Formula & Symmetry & Case & Functional & Result \\
\hline
YAuOSe & P4/nmm & - & HSE06 & theoretical smallest direct gap 1.298 eV \\
Mg$_{2}$Y$_{2}$Au$_{2}$AgZn & P$\bar{4}$m2 & lattice fixed to that of Mg$_{2}$Sc$_{2}$Au$_{2}$AgZn & HSEsol & theoretical band gap 0.00 eV \\
Ba$_{2}$CaAl$_{2}$As$_{4}$ & C2/m & - & r²SCAN & hole mass (harmonic mean over directions) 0.709 m_e \\
Ga$_{5}$AlP$_{4}$As$_{2}$ & Pmm2 & - & N12 & volume 20.7 Å³/atom \\